Calculated properties

Within transition-state theory on rev-vdW-DF2//r2SCAN+rVV10 (no better than guessing on published processes), the initial uptake of dicarbonyl(cyclopentadienyl)(ethyl)ruthenium after the inhibitor (dimethylamino)trimethylsilane (100 Pa; a layer with a one-molecule gap in each cell wherever it stays) on clean Ru(0001) compared with amorphous SiO2 with an OH density of 4.1 nm⁻² (precursor partial pressure 10 Pa) (remark: this method missed its lab check on sticking probabilities; first steps on ideal surfaces, not a film's selectivity; one patch of a glass that a learned potential made; the slab has a lower form; this approach missed its lab check on selectivity; uptake on Ru(0001) may be too high; uptake on SiO2 may be too high) is found to have a log10 of the uptake rate on Ru(0001) over that on SiO2 (150 °C) of 20.5 and a log10 of the uptake rate on Ru(0001) over that on SiO2 (250 °C) of 17.3.